DFT results

Formula & Symmetry & Method & Calculated gap between occupied and unoccupied bands at the sampled k-points (may overestimate the band gap, reported as 0 below 0.1 eV) [eV] \\
\hline
Ag4NiO3 & C2/c & r2SCAN meta-GGA & 0.00 \\
VMnB₃ & Cmcm & DFT (PBE) & 0.00 \\
Li₃Fe₃MnO₈ & R3̄m & PBE+U & 1.71 \\
Na3Mn2SbO6 & C2/m & PBE+U & 1.40 \\